At the PBEsol level, Cl_Ti at the (101) twin boundary in C54 TiSi2 (one solute atom per 0.80 nm², with a the shortest axis and c the longest) (remark: not checked against measurements; the solute relaxes over 1 Å off that site) shows an energy change on moving the solute from a substitutional site in bulk TiSi2 to the most stable segregation site of -0.34 eV.